First-principles data

[rVV10] InGeS3 (space group C2/m): bulk modulus = 35 GPa
[DFT (r2SCAN)] In6N2P3Sb (space group Pm), neutral vacancy on the N sublattice (site 1 of 2), 24 atoms per supercell, pure elements as reference: defect formation energy = 0.14 eV
[hybrid DFT (HSE06)] Ru5Pt7 (space group Cm): density of states within about 0.4 eV of the Fermi level = 0.691 states/eV per atom
[PBEsol+DMFT] TiVB2 (space group Pm): largest lasting moment of a d shell in the paramagnet = 0.158 μB, largest instantaneous moment of a d shell = 1.798 μB, mass enhancement of the quasiparticles = 1.185
[DFT (PBEsol)] GaAl7P4As4 (space group Cm): bulk modulus = 79 GPa
[DFT (r2SCAN)] SnPt2Se6, isolated sheet: electron affinity = 4.29 eV
[DFT (r2SCAN)] Cd2HgZn3S6 (space group P3m1), As-for-S substitution (next to 1 Hg and 3 Zn), substituted fraction x = 1/18 (remark: doubtful: the moment doesn't fit the electron count, so bands are partly filled on this k-mesh): net spin moment of the cell = 0.556 μB, largest spin moment on one atom = 0.122 μB
[hybrid DFT (HSE06)] Mo3VSe3Te5 (space group P3m1), neutral Se vacancy (site 1 of 3), 36-atom cell: density of states within about 0.4 eV of the Fermi level = 0.044 states/eV per atom, spin polarisation near the Fermi level = 59.05 %, net spin moment of the cell = 5 μB, largest spin moment on one atom = 2.035 μB
[DFT (r2SCAN)] Ti8Si (space group I4/mmm), (100) surface, d_slab = 17.2 Å: work function = 3.64 eV
[PET-MAD-S 1.6 (machine-learned potential)] Ca3La2 (space group R-3m) (remark: without LO-TO splitting): top optical phonon = 158 cm-1
[r2SCAN+SOC] Mg2Rh5GaB2 (space group P4/mbm), In-for-Ga substitution, substituted fraction x = 1/4: density of states within about 0.4 eV of the Fermi level = 0.269 states/eV per atom
[DFT (PBEsol)] Ru3Co4Rh (space group Pmm2): energy of formation = 0.09 eV/atom
[HISS+SOC] Nb2RuAl3, (10-10)-oriented slab, thickness ≈ 13 Å, indices referred to the ordered cell, Ti substituted for the outermost Al: density of states within about 0.2 eV of the Fermi level = 0.437 states/eV per atom
[DFT (r2SCAN)] SrTiPd6 (space group P4/mmm), neutral vacancy on the Pd sublattice (next to 8 Pd and 4 Sr), 32 atoms per supercell, pure elements as reference: defect formation energy = 0.54 eV
[hybrid DFT (HSE06)] Ni2CuAl4 (space group R3m), (11-20) surface, d_slab = 4.1 Å (remark: doubtful: it includes the strain energy of another functional's geometry): surface energy = 1.44 J/m2
[DFT (r2SCAN)] Pt2Au3 (space group R-3m), (10-11) surface, 9.8 Å film: density of states within about 0.2 eV of the Fermi level = 0.625 states/eV per atom
[MACE-MPA-0 (machine-learned potential)] FeCoNi3 (space group Cmcm): shear modulus (Hill average) = 100.9 GPa, Young's modulus (Hill average) = 259.6 GPa, Poisson's ratio (Hill average) = 0.287, longitudinal speed of sound in a polycrystal = 6.245 km/s, transverse speed of sound in a polycrystal = 3.415 km/s, elastic Debye temperature = 507.2 K
[HSE06+D3(BJ)] Zr3VSe8 (space group R-3m), isolated sheet, 1 monolayer (remark: doubtful: the cells may be in different spin or electronic states, so their differences needn't come from the stated change): largest spin moment on one atom = 1.225 μB
[DFT (PBEsol)] KTlSe3 (space group Cmc21), (110) surface, 18.0 Å film: ionization energy = 4.66 eV
[MS1] Ge2Sb4STe7 (space group Pm), isolated sheet, 1 monolayer (remark: doubtful: it includes the strain energy of another functional's geometry): energy of formation = -0.07 eV/atom
[DFT (r2SCAN)] MgPdGa (space group P-62m): volume = 16.2 Å³/atom
[DFT (PBEsol)] Ba2Sr2Bi2S (space group I4/mmm): energy of formation = -1.29 eV/atom
[DFT (PBEsol)] zinc-blende SiGe (space group F-43m), Be-for-Si substitution, substituted fraction x = 1/16: substitution energy = 1.17 eV
[HISS] FeCoNi (space group Pnma): calculated band gap = 0.00 eV
[DFT (r2SCAN)] Ta5Pt (space group C2/m), (110) surface, d_slab = 12.7 Å: surface energy = 2.92 J/m2
[HSE06+D3] Zr3TiS8 (space group R-3m), sheet, 1 layer: electron affinity = 5.37 eV
[DFT (PBEsol)] AuIn2Sn2Sb (space group R-3m), (11-20) surface, d_slab = 10.8 Å: work function = 4.19 eV
[rVV10] Be2Cl3I (space group Cm), Ga-for-Be substitution, substituted fraction x = 1/12: net spin moment of the cell = 1 μB, largest spin moment on one atom = 0.290 μB
[DFT (r2SCAN)] Ni3AuInBi (space group P3m1), (11-20) surface, d_slab = 6.6 Å: mean distance to the nearest neighbour = 2.596 Å, distance between the film's outermost nuclei = 5.203 Å, shortest distance between two atoms = 2.507 Å
[HISS] Mg5HfAu6 (space group C2/m), (100) surface, d_slab = 20.9 Å: work function = 4.16 eV
[r2SCAN-L] SrY2O4 (space group Fd-3m), Ca-for-Y substitution, substituted fraction x = 1/8: net spin moment of the cell = 0.920 μB, largest spin moment on one atom = 0.094 μB
[DFT (PBEsol)] Cu2Sb3 (space group R-3c), (10-11) surface, 8.4 Å film: density of states within about 0.2 eV of the Fermi level = 0.493 states/eV per atom